crystal, space group, method, result
LaTaON₂, Imma, r²SCAN+rVV10, V/N 13.1 Å³ per atom
FeSb, Pbcm, r2SCAN meta-GGA, maximum local magnetic moment 2.52 μB; volume magnetization μ0M 0.00 T; absolute spin polarisation at the Fermi level 0.00 %; energy of the lowest non-ferromagnetic order relative to the ferromagnetic state -60.4 meV per magnetic atom
LiVCoGe, F4̄3m, r2SCAN meta-GGA, ΔEf -0.20 eV/atom
Zr₄MoC₅, R3̄m, r²SCAN+DMFT at 600 K with a fixed double counting, magnetic-ion contribution to the states at the poorer edge of the DMFT gap (0 if there is no gap or a wide band sets it) 0.00 %